| crystal | symmetry | case | theory | remark | result |
|---|---|---|---|---|---|
| diamond cubic silicon | - | N_Si-V_Si complex, charge 0, spin 1/2, about Cs symmetry, nucleus: Si with 4 Si at 2.36 Å, 3.8 Å from the atom with the most spin | DD-PBE0 on HSE06 geometries | - | net spin on the atom (in its Voronoi cell) 0.037 electrons |
| gas-phase ion-pair formation e⁻ + TiCp → Ti⁺ + Cp⁻ + e⁻ | - | - | CCSD(T)//ωB97X-D3(BJ) | not checked against measurements; a ground state's spin is unsure | thermochemical threshold energy at 0 K 8.87 eV |
| dissociation of [WO2F2(OH)(H2O)]⁻ into [WO2F2(OH)2]²⁻ and H⁺ in water | - | - | DLPNO-CCSD(T)/CBS//B3LYP-D4 plus ωB97M-V/SMD solvation with no outer waters and a literature proton hydration energy | the same calculation in ωB97M-V/SMD missed its lab check; the method's mean absolute error on like measurements is 4.4 log units | pKa at 25 °C 11.9 |
| Ni3Sn-type MoRh3 | - | r2SCAN structure | PBEsol + Boltzmann transport with a constant mean free path | the same calculation in r2SCAN missed its lab check | apparent carrier density from the size of the mean Hall coefficient at 295 K 6.73 ×10²² cm⁻³; Hall mobility at 295 K per nm of mean free path 1.03 cm²/(V s) |
| (2×1)-reconstructed Ge(100) surface with each dimer atom capped by a single H | - | etch step (*Ge)2(*GeH)GeF + HF(g) → (*Ge)2GeF2 + *GeH2 (HF breaking the Ge-Ge dimer bond), 1.28 nm² cell | HSE06-D3(BJ)//r²SCAN+rVV10 with a ωB97M-V cluster correction | not checked against measurements | adsorption energy before reaction (negative if bound) -0.43 eV; reaction energy (from the separated reactants to the product) -0.65 eV |
| the second transition state in the aqueous cleavage of the Ge-Si bond of Ge(OH)2F-SiH3 (a cluster model of SiGe) by water | - | 3 further explicit waters, in pure water, associative path; at this point: Ge-Si breaks | B3LYP-D4/C-PCM | - | Ge-Si distance (bond to the leaving group) 3.579 Å; magnitude of the imaginary frequency 82 cm-1 |
| non-crystalline Al2O3 with 7.2 surface OH groups per square nanometer | - | reaction OH* + AcOH → OAc* + H2O (AcOH = acetic acid), 1.11 nm² cell, gas at 10 Pa | transition-state theory on r²SCAN+rVV10 | this method missed its lab check on sticking probabilities; includes a surface proton's move; one patch of a glass that a learned potential made; other bonds change too; the slab has a lower form; with estimated vibrations | log10 of the net rate per site in s⁻¹, ignoring competing reactions (150 °C) 4.5; log10 of the net rate per site in s⁻¹, ignoring competing reactions (250 °C) 4.5; log10 of the net rate per site in s⁻¹, ignoring competing reactions (350 °C) 4.4; log10 of the net rate per site in s⁻¹, ignoring competing reactions (450 °C) 4.3 |
| the reaction chd* → cyclo[CH2CHCHCHCHCH]* + H* on Si-terminated tetragonal MoSi2(112) | - | chd: 1,3-cyclohexadiene | r²SCAN+rVV10//rev-vdW-DF2 | the same calculation in rev-vdW-DF2 missed its lab check | activation barrier from the adsorbed reactant 1.53 eV; energy of the transition state relative to the gas-phase reactant -0.61 eV |
| amorphous WO3 with 4.1 × 10¹⁴ OH/cm² (model of W native oxide) | - | reaction Ru(dmbd)(CO)3 → Ru(dmbd)(CO)2* + CO (Ru(dmbd)(CO)3 = tricarbonyl(2,3-dimethylbutadiene)ruthenium), 1.46 nm² cell | r²SCAN+rVV10 | not checked against measurements; one patch of a glass that a learned potential made | reaction energy (from the separated reactants to the adsorbed products) 0.68 eV; reaction energy (from the separated reactants to the separated products) 0.84 eV; desorption energy of the gaseous product 0.16 eV |
| gaseous GeH3(NEt2) | - | name: (diethylamino)germane | ωB97M-V without VV10//ωB97X-D3(BJ) | not checked against measurements | mean static electronic polarizability 13.6 Å³ |
| HCHO on an otherwise clean Rh(111) surface | - | coverage 1.01 per nm², intact | r²SCAN+rVV10 | this method missed its lab check | adsorption energy (negative if bound) -1.38 eV |
| gadolinium and germanium co-doped monoclinic Hf0.5Zr0.5O2 (P21/c) on 12.5% and 6.25% of cation sites respectively, with 3.12% of O sites vacant for charge compensation | - | stress-free, one quasi-random Hf13Zr13Gd4Ge2O62 cell | r²SCAN+rVV10 | - | effective coordination number of Gd 6.3; mean bond length of Gd 2.286 Å; effective coordination number of Hf 6.4; mean bond length of Hf 2.116 Å; effective coordination number of Zr 6.5; mean bond length of Zr 2.137 Å |
| interstitial Li at the 180° domain wall on (010) in polar orthorhombic (Pca21) Hf0.5Zr0.5O2 | - | with the tetragonal pattern reversed and the polar layers in register, which is locally Pbca, cations ordered in planes that alternate along c, charge +1, defect at (0, 0, 0.5) of the non-polar parent's cell, one defect per 53 Å² of wall | r²SCAN on r²SCAN+rVV10 geometries | not checked against measurements; uncorrected for its images' field, which can attract the wall | binding energy to the wall (positive if they attract) -0.002 eV; size of its energy difference between the two domains 0.000 eV |
| monoclinic hafnium oxide | P21/c, #14 | Ca_Hf defect, charge -2, no free-carrier scattering, 1e20 defects/cm³, averaged over directions | HSE06 (partly with r²SCAN force constants) + T-matrix and Boltzmann transport | the same calculation in r2SCAN missed its lab check on dopants that give free carriers; the defect's scattering is probably a little low; the host's anharmonic force constants fit less well than usual | lattice thermal conductivity at 300 K (free paths limited by boundaries to 20 nm) 4.84 W/(m K); lattice thermal conductivity at 300 K (free paths limited by boundaries to 100 nm) 7.40 W/(m K); lattice thermal conductivity at 300 K (free paths limited by boundaries to 1000 nm) 10.3 W/(m K) |
| m-zirconia | - | O_i defect, charge -1, spin 1/2, about C1 symmetry, nucleus: Zr with 7 O at 2.06 to 2.29 Å, 3.19 Å from the atom with the most spin | DFT-HSE06 | this charge is never the stable one; the isotropic part lacks core polarization | axial ⁹¹Zr hyperfine coupling b (A∥ = a + 2b) 0.23 MHz |
| interstitial F at the coincidence interface of Si-terminated CoSi2(111) with Ti(0001) | - | one solute atom per 0.86 nm², matched at 7:12 surface cells, rotated by 10.9°, Ti strained by -2.2% and -2.2% | RPBE | the same calculation in r2SCAN missed its lab check; an idealized interface, with no sites tried inside the Ti; the partner has distorted; the fracture surfaces are metastable; the interface was relaxed in a higher electronic state; the conductor would break within itself first | Rice-Wang change in the work of separation per solute atom (negative if embrittling) (solute on the Ti fracture surface) -1.94 eV |